Calculated properties

According to LAK on r2SCAN geometries, a Zn atom (bonded to 4 O; to 5 O without the defect; 3.07 Å from the defect) at interstitial H (charge -1; as H on metal; nearest metals In at 1.8 Å, In at 1.9 Å, In at 2.1 Å, Zn at 3.1 Å and In at 3.4 Å) in amorphous In-Zn oxide (In:Zn = 5:1) (remark: such values missed their lab check; a learned potential made the glass; the structure isn't a minimum in HSE06; usually not the lowest form at this charge) has a C_Q(⁶⁷Zn) of 44.0 MHz. According to HSE06 on r2SCAN geometries, a Zn atom (bonded to 4 O; 2.33 Å from the defect) at interstitial H (charge -1; as a hydroxyl; nearest metals Zn at 2.3 Å, Zn at 2.3 Å, Zn at 2.5 Å, Zn at 2.6 Å and Zn at 2.8 Å) in amorphous In-Ga-Zn oxide (In:Ga:Zn = 2:1:3) (remark: such values missed their lab check; a learned potential made the glass; metals trap two of the electrons, and in HSE06 such forms are almost never as stable as charge +1; includes a lasting rearrangement of the glass) has a C_Q(⁶⁷Zn) of -30.3 MHz. According to r2SCAN meta-GGA, a Zn atom (bonded to 3 O; to 4 O without the defect; 3.65 Å from the defect) at interstitial H (charge -1; as H on metal; nearest metals Ga at 1.5 Å, Zn at 2.2 Å, Ga at 2.7 Å, Ga at 3.2 Å and Zn at 3.7 Å) in amorphous ternary oxide containing gallium and zinc in a mole ratio of 2 to 1 (remark: such values missed their lab check; a learned potential made the glass; usually not the lowest form at this charge) has a C_Q(⁶⁷Zn) of 49.1 MHz and an electric-field-gradient (EFG) asymmetry η of 0.72. At the LAK on r2SCAN geometries level, a Zn atom (bonded to 4 O; 2.04 Å from the defect) at an O vacancy with one H 3.2 Å away (charge -1; as H on metal; the missing O was bonded to 4 Zn; the metals nearest to the vacant site are Zn at 1.5 Å, Zn at 1.6 Å, Zn at 2.0 Å, Zn at 2.7 Å and Zn at 3.2 Å) in amorphous ternary oxide containing indium and zinc in a mole ratio of 1 to 3 (remark: such values missed their lab check; a learned potential made the glass; it may ionize in a larger cell; metals trap two of the electrons, and in HSE06 such forms are almost never as stable as charge +1; the sign means little, as η is near 1) shows a C_Q(⁶⁷Zn) of 8.5 MHz. According to HSE06 on r2SCAN geometries, a Zn atom (bonded to 4 O and 1 H; to 5 O without the defect; 1.96 Å from the defect) at interstitial H (charge -1; as H on metal; nearest metals In at 1.9 Å, Ga at 1.9 Å, Zn at 2.0 Å, Ga at 3.1 Å and Ga at 3.3 Å) in amorphous multicomponent oxide with In, Ga and Zn cations in a mole ratio of 1:3:2 (remark: such values missed their lab check; a learned potential made the glass; usually not the lowest form at this charge) has a C_Q(⁶⁷Zn) of 18.8 MHz. At the HSE06 on r2SCAN geometries level, a Zn atom (bonded to 4 O; 2.88 Å from the defect) at an O vacancy (charge +2; the missing O was bonded to 2 In and 1 Zn; nearest metals In at 2.2 Å, In at 2.3 Å, Zn at 2.5 Å, Zn at 2.9 Å and Ga at 3.5 Å) in amorphous In-Ga-Zn oxide (In:Ga:Zn = 2:1:2) (remark: such values missed their lab check; a learned potential made the glass; the sign means little, as η is near 1) shows a C_Q(⁶⁷Zn) of 13.3 MHz. At the r2SCAN with semicore states level, a Zn atom (bonded to 4 O at 1.90 to 2.04 Å) in amorphous ternary oxide containing gallium and zinc in a mole ratio of 1 to 2 (defect-free quenched configuration #3) (remark: such values missed their lab check; a learned potential made the glass) shows a C_Q(⁶⁷Zn) of -16.0 MHz. According to LAK on r2SCAN geometries, a Zn atom (bonded to 4 O at 1.93 to 2.12 Å) in amorphous ternary oxide containing indium and zinc in a mole ratio of 1 to 5 (defect-free quenched configuration #4) (remark: such values missed their lab check; a learned potential made the glass) has a C_Q(⁶⁷Zn) of 21.9 MHz. At the r2SCAN with semicore states level, a Zn atom (bonded to 4 O at 1.87 to 1.98 Å) in amorphous ternary oxide containing gallium and zinc in a mole ratio of 1 to 1 (defect-free quenched configuration #5) (remark: such values missed their lab check; a learned potential made the glass) shows a C_Q(⁶⁷Zn) of 26.4 MHz. At the HSE06 on r2SCAN geometries level, a Zn atom (bonded to 4 O; to 5 O without the defect; 2.43 Å from the defect) at an O vacancy (charge +2; the missing O was bonded to 1 Ga and 3 Zn; nearest metals Zn at 1.7 Å, Zn at 2.4 Å, Ga at 2.4 Å, Zn at 3.0 Å and Ga at 3.3 Å) in amorphous multicomponent oxide with In, Ga and Zn cations in a mole ratio of 1:1:2 (remark: such values missed their lab check; a learned potential made the glass; includes a lasting rearrangement of the glass) shows a C_Q(⁶⁷Zn) of -22.1 MHz. At the HSE06 on r2SCAN geometries level, a Zn atom (bonded to 4 O; 3.64 Å from the defect) at an O vacancy holding two H (charge 0; as two H on metals; the missing O was bonded to 1 Ga and 3 Zn; nearest metals Ga at 1.8 Å, Zn at 2.0 Å, Zn at 2.7 Å, Zn at 2.8 Å and Zn at 3.1 Å) in amorphous Ga-Zn oxide (Ga:Zn = 1:5) (remark: such values missed their lab check; a learned potential made the glass) shows a C_Q(⁶⁷Zn) of 33.6 MHz. At the HSE06 on r2SCAN geometries level, a Zn atom (bonded to 4 O; 2.54 Å from the defect) at interstitial H (charge -1; as a hydroxyl; nearest metals In at 2.5 Å, In at 2.5 Å, Zn at 2.5 Å, In at 2.8 Å and In at 3.0 Å) in amorphous In-Ga-Zn oxide (In:Ga:Zn = 4:1:1) (remark: such values missed their lab check; a learned potential made the glass; metals trap two of the electrons, and in HSE06 such forms are almost never as stable as charge +1; includes a lasting rearrangement of the glass) shows a C_Q(⁶⁷Zn) of -22.8 MHz. According to r2SCAN meta-GGA, a Zn atom (bonded to 4 O; 3.69 Å from the defect) at an O vacancy with one H 2.9 Å away (charge -1; as H on metal; the missing O was bonded to 4 Zn; the metals nearest to the vacant site are Zn at 1.5 Å, Zn at 1.6 Å, Zn at 1.8 Å, Zn at 2.3 Å and Zn at 3.2 Å) in amorphous ternary oxide containing indium and zinc in a mole ratio of 1 to 2 (remark: such values missed their lab check; a learned potential made the glass; it may ionize in a larger cell; metals trap two of the electrons, and in HSE06 such forms are almost never as stable as charge +1) has a C_Q(⁶⁷Zn) of -20.6 MHz and an electric-field-gradient (EFG) asymmetry η of 0.29. At the HSE06 on r2SCAN geometries level, a Zn atom (neighbours O at 1.97, 2.04 and 2.04 Å; H at 1.58 Å; nearest metal Zn at 2.76 Å; 1.58 Å from the defect) at an O vacancy holding one H (charge -1; as H on metal; the missing O was bonded to 1 In and 2 Zn; nearest metals Zn at 1.8 Å, In at 2.4 Å, Zn at 2.4 Å, In at 3.4 Å and Zn at 3.7 Å) in amorphous ternary oxide containing indium and zinc in a mole ratio of 1 to 1 (remark: such values missed their lab check; a learned potential made the glass; it may ionize in a larger cell; metals trap two of the electrons, and in HSE06 such forms are almost never as stable as charge +1) shows a C_Q(⁶⁷Zn) of -25.1 MHz and an electric-field-gradient (EFG) asymmetry η of 0.07. According to LAK on r2SCAN geometries, a Zn atom (bonded to 4 O at 1.88 to 2.16 Å) in amorphous In-Ga-Zn oxide (In:Ga:Zn = 3:2:1) (defect-free, quenched sample 4) (remark: such values missed their lab check; a learned potential made the glass) has a C_Q(⁶⁷Zn) of 31.3 MHz. According to HSE06 on r2SCAN geometries, a Zn atom (bonded to 4 O; to 5 O without the defect; 3.15 Å from the defect) at interstitial H (charge -1; as a hydroxyl; nearest metals Zn at 2.4 Å, Ga at 2.4 Å, Ga at 2.6 Å, Ga at 2.8 Å and Zn at 3.1 Å) in amorphous multicomponent oxide with In, Ga and Zn cations in a mole ratio of 1:3:6 (remark: such values missed their lab check; a learned potential made the glass; metals trap two of the electrons, and in HSE06 such forms are almost never as stable as charge +1) has a C_Q(⁶⁷Zn) of -19.3 MHz. According to r2SCAN meta-GGA, a Zn atom (with a share of the trapped electrons; neighbours O at 1.96 and 2.06 Å; nearest metal Zn at 2.51 Å; 1.87 Å from the defect) at an O vacancy with one H 2.1 Å away (charge -1; as H on metal; the missing O was bonded to 1 In and 3 Zn; the metals nearest to the vacant site are Zn at 1.6 Å, Zn at 1.9 Å, In at 2.0 Å, Zn at 2.7 Å and Zn at 3.3 Å) in amorphous In-Ga-Zn oxide (In:Ga:Zn = 3:1:1) (remark: such values missed their lab check; a learned potential made the glass; it may ionize in a larger cell; metals trap two of the electrons, and in HSE06 such forms are almost never as stable as charge +1) has a C_Q(⁶⁷Zn) of 37.0 MHz and an electric-field-gradient (EFG) asymmetry η of 0.57. At the LAK on r2SCAN geometries level, a Zn atom (bonded to 4 O; to 5 O without the defect; 3.66 Å from the defect) at an O vacancy (charge 0; the missing O was bonded to 3 Ga; nearest metals Ga at 1.6 Å, Ga at 1.6 Å, Ga at 2.9 Å, Zn at 3.7 Å and Ga at 3.7 Å) in amorphous Ga-Zn oxide (Ga:Zn = 5:1) (remark: such values missed their lab check; a learned potential made the glass; the sign means little, as η is near 1) shows a C_Q(⁶⁷Zn) of -21.0 MHz. At the r2SCAN meta-GGA level, a Zn atom (with a share of the trapped electrons; neighbours O at 2.02, 2.04 and 2.04 Å; nearest metal In at 2.57 Å; 2.3 Å from the defect) at interstitial H (charge -1; as a hydroxyl; nearest metals Zn at 2.3 Å, Ga at 2.3 Å, In at 2.5 Å, Ga at 2.8 Å and Ga at 3.0 Å) in amorphous multicomponent oxide with In, Ga and Zn cations in a mole ratio of 1:4:1 (remark: such values missed their lab check; a learned potential made the glass; metals trap two of the electrons, and in HSE06 such forms are almost never as stable as charge +1) shows a C_Q(⁶⁷Zn) of -10.1 MHz and an electric-field-gradient (EFG) asymmetry η of 0.43. At the HSE06 on r2SCAN geometries level, a Zn atom (bonded to 4 O; 3.01 Å from the defect) at an O vacancy holding one H (charge -1; as H on metal; the missing O was bonded to 1 In and 2 Zn; nearest metals Zn at 1.9 Å, Zn at 2.0 Å, In at 2.4 Å, In at 2.7 Å and Zn at 2.8 Å) in amorphous multicomponent oxide with In, Ga and Zn cations in a mole ratio of 5:1:6 (remark: such values missed their lab check; a learned potential made the glass; metals trap two of the electrons, and in HSE06 such forms are almost never as stable as charge +1) shows a C_Q(⁶⁷Zn) of 28.0 MHz. At the r2SCAN meta-GGA level, a Zn atom (bonded to 4 O; 3.26 Å from the defect) at an O vacancy holding one H (charge +1; as H on metal; the missing O was bonded to 2 In and 2 Zn; nearest metals In at 1.9 Å, Zn at 2.0 Å, Zn at 2.2 Å, In at 3.0 Å and Ga at 3.0 Å) in amorphous multicomponent oxide with In, Ga and Zn cations in a mole ratio of 1:1:4 (remark: such values missed their lab check; a learned potential made the glass) shows a C_Q(⁶⁷Zn) of 38.8 MHz and an electric-field-gradient (EFG) asymmetry η of 0.43. At the HSE06 on r2SCAN geometries level, a Zn atom (bonded to 4 O; 3.33 Å from the defect) at an O vacancy with one H 4.2 Å away (charge -1; as H on metal; the missing O was bonded to 2 In, 1 Ga and 1 Zn; the metals nearest to the vacant site are In at 1.6 Å, In at 2.0 Å, Zn at 2.2 Å, Ga at 3.3 Å and Ga at 3.4 Å) in amorphous-phase InGaZnO4 (remark: such values missed their lab check; a learned potential made the glass; metals trap two of the electrons, and in HSE06 such forms are almost never as stable as charge +1) shows a C_Q(⁶⁷Zn) of 19.0 MHz.